Computed values

Within LAK on r²SCAN geometries, an O atom (bonded to 2 In and 2 Zn at 1.98 to 2.29 Å) in a-In-Zn-O (cation ratio In:Zn = 1:5) (quenched, defect-free, sample ID 5) (remark: such values missed their lab check; a learned potential made the glass) is found to have a ¹⁷O quadrupolar coupling constant C_Q of -2.67 MHz.
An O atom (bonded to 3 In and 1 Zn; 3.79 Å from the defect) at an O vacancy holding one H (charge +1; as H on metal; the missing O was bonded to 1 In and 3 Zn; nearest metals Zn at 1.9 Å, Zn at 2.3 Å, Zn at 2.5 Å, In at 2.8 Å and Zn at 3.8 Å) in In-Ga-Zn oxide (amorphous, 2:1:2 metal atomic ratio) was studied in LAK on r²SCAN geometries (remark: such values missed their lab check; a learned potential made the glass), where its ¹⁷O quadrupolar coupling constant C_Q equals -2.26 MHz.
Within r2SCAN meta-GGA, an O atom (bonded to 2 Ga and 2 Zn; 3.27 Å from the defect) at an O vacancy with one H 2.1 Å away (charge -1; as H on metal; the missing O was bonded to 3 Ga; the metals nearest to the vacant site are Ga at 1.5 Å, Ga at 1.7 Å, Ga at 2.5 Å, Ga at 3.5 Å and Zn at 3.5 Å) in amorphous Ga-Zn oxide (Ga:Zn = 5:1) (remark: such values missed their lab check; a learned potential made the glass; metals trap two of the electrons) is found to have a ¹⁷O quadrupolar coupling constant C_Q of -4.60 MHz and an electric-field-gradient (EFG) asymmetry η of 0.15.
An O atom (bonded to 4 In; 2.85 Å from the defect) at interstitial H (charge -1; as H on metal; nearest metals In at 2.1 Å, In at 2.2 Å, In at 2.4 Å, In at 2.5 Å and In at 3.2 Å) in non-crystalline In2O3 was studied in LAK on r²SCAN geometries (remark: such values missed their lab check; a learned potential made the glass; usually not the lowest form at this charge; includes a lasting rearrangement of the glass), where its ¹⁷O quadrupolar coupling constant C_Q equals 1.77 MHz.
An O atom (bonded to 4 Zn at 1.90 to 2.06 Å) in amorphous Ga-Zn oxide (Ga:Zn = 1:5) (defect-free, quenched sample 5) was studied in r²SCAN with semicore states (remark: such values missed their lab check; a learned potential made the glass), where its ¹⁷O quadrupolar coupling constant C_Q equals 2.95 MHz.
Within r2SCAN meta-GGA, an O atom (bonded to 1 In, 1 Ga and 1 Zn; 2.95 Å from the defect) at an O vacancy holding one H (charge +1; as H on metal; the missing O was bonded to 2 In and 2 Ga; nearest metals Ga at 1.8 Å, Ga at 2.1 Å, In at 2.5 Å, In at 2.6 Å and In at 3.6 Å) in In-Ga-Zn oxide (amorphous, 3:2:1 metal atomic ratio) (remark: such values missed their lab check; a learned potential made the glass) is found to have a ¹⁷O quadrupolar coupling constant C_Q of 4.62 MHz and an electric-field-gradient (EFG) asymmetry η of 0.78.
An O atom (bonded to 3 In and 1 Zn; 3.73 Å from the defect) at an O vacancy with one H 3.5 Å away (charge -1; as H on metal; the missing O was bonded to 3 In and 1 Zn; the metals nearest to the vacant site are In at 1.9 Å, In at 2.2 Å, In at 2.2 Å, In at 2.4 Å and Zn at 2.9 Å) in In-Ga-Zn oxide (amorphous, 4:2:3 metal atomic ratio) was studied in r2SCAN meta-GGA (remark: such values missed their lab check; a learned potential made the glass; it may ionize in a larger cell; metals trap two of the electrons, and in HSE06 such forms are almost never as stable as charge +1), where its ¹⁷O quadrupolar coupling constant C_Q equals -1.71 MHz and its electric-field-gradient (EFG) asymmetry η equals 0.52.
Within HSE06 on r²SCAN geometries, an O atom (neighbours Ga at 1.85 Å (which has 5 O), Ga at 1.89 Å (5 O), Ga at 1.97 Å (4 O); 2.64 Å from the defect) at interstitial H (charge -1; as H on metal; nearest metals Ga at 1.6 Å, Ga at 2.5 Å, Ga at 3.0 Å, Ga at 3.2 Å and Ga at 3.3 Å) in non-crystalline Ga2O3 (remark: such values missed their lab check; a learned potential made the glass; usually not the lowest form at this charge; includes a lasting rearrangement of the glass) is found to have a ¹⁷O quadrupolar coupling constant C_Q of 5.25 MHz and an electric-field-gradient (EFG) asymmetry η of 0.04.
Within r²SCAN with semicore states, an O atom (bonded to 3 In at 2.06 to 2.16 Å) in In-Ga-Zn oxide (amorphous, 3:1:1 metal atomic ratio) (quenched, defect-free, sample ID 6) (remark: such values missed their lab check; a learned potential made the glass; the sign means little, as η is near 1) is found to have a ¹⁷O quadrupolar coupling constant C_Q of 4.10 MHz.
Within HSE06 on r²SCAN geometries, an O atom (bonded to 3 In and 1 Zn; 3.72 Å from the defect) at an O vacancy (charge +2; the missing O was bonded to 3 In and 1 Zn; nearest metals Zn at 2.1 Å, In at 2.4 Å, In at 2.5 Å, In at 3.0 Å and Zn at 3.7 Å) in amorphous In-Zn oxide (In:Zn = 2:1) (remark: such values missed their lab check; a learned potential made the glass; includes a lasting rearrangement of the glass) is found to have a ¹⁷O quadrupolar coupling constant C_Q of 4.78 MHz.
Within r²SCAN with semicore states, an O atom (bonded to 1 In and 2 Ga at 1.86 to 2.12 Å) in In-Ga-Zn oxide (amorphous, 2:3:1 metal atomic ratio) (quenched, defect-free, sample ID 8) (remark: such values missed their lab check; a learned potential made the glass) is found to have a ¹⁷O quadrupolar coupling constant C_Q of 5.83 MHz.
An O atom (bonded to 1 Ga and 3 Zn; to 2 Ga and 2 Zn without the defect; 2.85 Å from the defect) at an O vacancy (charge +2; the missing O was bonded to 3 Zn; nearest metals Zn at 2.1 Å, Zn at 2.7 Å, Zn at 2.7 Å, Ga at 3.2 Å and Zn at 3.3 Å) in a-Ga-Zn-O (cation ratio Ga:Zn = 1:2) was studied in HSE06 on r²SCAN geometries (remark: such values missed their lab check; a learned potential made the glass; includes a lasting rearrangement of the glass), where its ¹⁷O quadrupolar coupling constant C_Q equals 2.25 MHz.
An O atom (bonded to 3 In and 1 Zn; 3.07 Å from the defect) at an O vacancy holding one H (charge +1; as H on metal; the missing O was bonded to 1 In, 1 Ga and 1 Zn; nearest metals Ga at 1.8 Å, Zn at 2.0 Å, In at 2.2 Å, In at 3.3 Å and In at 3.7 Å) in In-Ga-Zn oxide (amorphous, 10:1:1 metal atomic ratio) was studied in r2SCAN meta-GGA (remark: such values missed their lab check; a learned potential made the glass; the structure isn't a minimum in HSE06; the sign means little, as η is near 1), where its ¹⁷O quadrupolar coupling constant C_Q equals 1.48 MHz and its electric-field-gradient (EFG) asymmetry η equals 0.98.
Within r2SCAN meta-GGA, an O atom (bonded to 1 Ga and 2 Zn; 3.92 Å from the defect) at an O vacancy holding two H (charge 0; as two H on metals; the missing O was bonded to 3 In and 1 Ga; nearest metals Ga at 1.9 Å, In at 2.3 Å, In at 2.4 Å, In at 2.8 Å and Zn at 3.3 Å) in low-density non-crystalline InGaZnO4 (mass density 5.53 g/cm³) (remark: such values missed their lab check; a learned potential made the glass; includes a lasting rearrangement of the glass) is found to have a ¹⁷O quadrupolar coupling constant C_Q of 4.47 MHz and an electric-field-gradient (EFG) asymmetry η of 0.68.
An O atom (bonded to 3 Ga at 1.80 to 1.93 Å) in amorphous In-Ga oxide (In:Ga = 1:5) (defect-free, quenched sample 7) was studied in LAK on r²SCAN geometries (remark: such values missed their lab check; a learned potential made the glass), where its ¹⁷O quadrupolar coupling constant C_Q equals 5.19 MHz.
Within LAK on r²SCAN geometries, an O atom (bonded to 2 In and 2 Ga; 3.91 Å from the defect) at an O vacancy (charge +2; the missing O was bonded to 4 In; nearest metals In at 2.3 Å, In at 2.3 Å, In at 2.5 Å, In at 2.7 Å and Ga at 3.8 Å) in a-In-Ga-O (cation ratio In:Ga = 2:1) (remark: such values missed their lab check; a learned potential made the glass) is found to have a ¹⁷O quadrupolar coupling constant C_Q of -3.23 MHz.
Within HSE06 on r²SCAN geometries, an O atom (bonded to 2 In and 2 Ga; 3.62 Å from the defect) at an O vacancy holding one H (charge +1; as H on metal; the missing O was bonded to 4 In; nearest metals In at 1.9 Å, In at 2.3 Å, In at 2.6 Å, In at 2.8 Å and In at 3.3 Å) in a-In-Ga-O (cation ratio In:Ga = 3:1) (remark: such values missed their lab check; a learned potential made the glass) is found to have a ¹⁷O quadrupolar coupling constant C_Q of -2.30 MHz.
An O atom (bonded to 3 Ga at 1.84 to 1.91 Å) in a-Ga-Zn-O (cation ratio Ga:Zn = 2:1) (quenched, defect-free, sample ID 8) was studied in r²SCAN with semicore states (remark: such values missed their lab check; a learned potential made the glass), where its ¹⁷O quadrupolar coupling constant C_Q equals 5.21 MHz.
An O atom (bonded to 2 In and 2 Zn at 1.98 to 2.22 Å) (the higher in coupling of 2 such) in amorphous In-Zn oxide (In:Zn = 1:2) (defect-free, quenched sample 7) was studied in r²SCAN with semicore states (remark: such values missed their lab check; a learned potential made the glass), where its ¹⁷O quadrupolar coupling constant C_Q equals 2.73 MHz.
An O atom (bonded to 1 In and 2 Ga; 1.91 Å from the defect) at interstitial H (charge -1; as a hydroxyl; nearest metals Ga at 2.5 Å, Ga at 2.6 Å, In at 2.8 Å, Ga at 2.8 Å and Ga at 3.6 Å) in In-Ga-Zn oxide (amorphous, 1:4:1 metal atomic ratio) was studied in LAK on r²SCAN geometries (remark: such values missed their lab check; a learned potential made the glass; metals trap two of the electrons, and in HSE06 such forms are almost never as stable as charge +1; the sign means little, as η is near 1), where its ¹⁷O quadrupolar coupling constant C_Q equals -3.83 MHz.
Within r2SCAN meta-GGA, an O atom (bonded to 3 In; 3.44 Å from the defect) at an O vacancy (charge 0; the missing O was bonded to 3 In; nearest metals In at 2.3 Å, In at 2.3 Å, In at 2.4 Å, In at 2.8 Å and In at 3.2 Å) in amorphous In-Zn oxide (In:Zn = 5:1) (remark: such values missed their lab check; a learned potential made the glass) is found to have a ¹⁷O quadrupolar coupling constant C_Q of 4.79 MHz and an electric-field-gradient (EFG) asymmetry η of 0.48.
Within HSE06 on r²SCAN geometries, an O atom (bonded to 1 In and 2 Ga; 3.83 Å from the defect) at an O vacancy (charge +2; the missing O was bonded to 2 Ga and 1 Zn; nearest metals Ga at 1.9 Å, Zn at 2.3 Å, Ga at 2.6 Å, Zn at 3.2 Å and Zn at 3.2 Å) in In-Ga-Zn oxide (amorphous, 1:2:1 metal atomic ratio) (remark: such values missed their lab check; a learned potential made the glass) is found to have a ¹⁷O quadrupolar coupling constant C_Q of 5.12 MHz.
An O atom (bonded to 2 In and 2 Zn; 2.46 Å from the defect) at an O vacancy (charge +2; the missing O was bonded to 3 In and 1 Zn; nearest metals In at 2.1 Å, In at 2.4 Å, In at 2.7 Å, Zn at 2.8 Å and Zn at 3.4 Å) in In-Ga-Zn oxide (amorphous, 2:1:3 metal atomic ratio) was studied in LAK on r²SCAN geometries (remark: such values missed their lab check; a learned potential made the glass; includes a lasting rearrangement of the glass), where its ¹⁷O quadrupolar coupling constant C_Q equals 3.27 MHz.
Within LAK on r²SCAN geometries, an O atom (bonded to 1 Ga and 2 Zn; 2.96 Å from the defect) at an O vacancy (charge 0; the missing O was bonded to 1 Ga and 3 Zn; nearest metals Zn at 1.7 Å, Zn at 1.7 Å, Zn at 1.9 Å, Ga at 2.1 Å and Ga at 3.3 Å) in In-Ga-Zn oxide (amorphous, 1:3:6 metal atomic ratio) (remark: such values missed their lab check; a learned potential made the glass) is found to have a ¹⁷O quadrupolar coupling constant C_Q of 4.98 MHz.